GGA-PBEsol gives orthorhombic Ag2 Au1 Sn1 in Pmm2 (+1.6% biaxial strain in the (010) plane, other dimensions held) an average DOS within approximately ±0.2 eV of the Fermi level of 0.296 states/eV per atom, an E_strained − E_unstrained of 6.014 meV per atom and an average of the two in-plane principal stresses (tension taken as positive) of 3.059 GPa.

rVV10 predicts that rhombohedral Au1 In1 Se1 Te1 in R3m (+0.8% uniaxial strain along [0001]) has an average DOS within approximately ±0.2 eV of the Fermi level of 0.256 states/eV per atom and a mean carrier speed at the Fermi energy of 4.299 10⁵ m/s.

DFT-LDA gives cubic C1 Ta1 in F-43m an average DOS within approximately ±0.2 eV of the Fermi level of 0.361 states/eV per atom, a mean carrier speed at the Fermi energy of 6.944 10⁵ m/s and a total energy with respect to the NaCl-type structure of 641.5 meV per atom.

r²SCAN gives beta1-V2H an average DOS within approximately ±0.2 eV of the Fermi level of 0.695 states/eV per atom and a mean carrier speed at the Fermi energy of 3.479 10⁵ m/s.

DFT-LDA gives hexagonal Ca1 Pb2 in P6_3/mmc (-3% biaxial strain in the (0001) plane, other dimensions held) an average DOS within approximately ±0.2 eV of the Fermi level of 0.470 states/eV per atom, an E_strained − E_unstrained of 21.86 meV per atom and an average of the two in-plane principal stresses (tension taken as positive) of -3.553 GPa.

GGA-PBEsol predicts that monoclinic Ni1 Pd2 Pt1 Si4 in Pm (-2% biaxial strain in the (010) plane) has an average DOS within approximately ±0.2 eV of the Fermi level of 0.248 states/eV per atom, an E_strained − E_unstrained of 6.827 meV per atom and an average of the two in-plane principal stresses (tension taken as positive) of -3.862 GPa.

LAK predicts that Al3N2As in P3m1 (on the lattice of Al3N2P) has an average DOS within approximately ±0.2 eV of the Fermi level of 0.114 states/eV per atom.

PBE+D2 gives orthorhombic In3 N1 Sb2 in Immm an average DOS within approximately ±0.2 eV of the Fermi level of 0.336 states/eV per atom.